crystal	symmetry	case	method	minimum Nb–P interatomic distance in charge state +2 [angstrom]	Δr(Nb) from the lattice site, q = +2 [angstrom]	minimum Nb–P interatomic distance in charge state +1 [angstrom]	Δr(Nb) from the lattice site, q = +1 [angstrom]	minimum Nb–P interatomic distance in charge state 0 [angstrom]	Δr(Nb) from the lattice site, q = 0 [angstrom]
InAlP2	P-4m2	Nb on Al's site	DD-RSH-CAM	2.39	0.01	2.43	0.01	2.47	0.01